Calculated properties

Task: estimate the r²SCAN result for Ti2MnSeS5 (space group No. 8) (remark: doubtful: it includes the strain energy of another functional's geometry).
Answer: energy of mixing from Ti2MnSe6 and Ti2MnS6 in the C2/m structure -7.449 meV/atom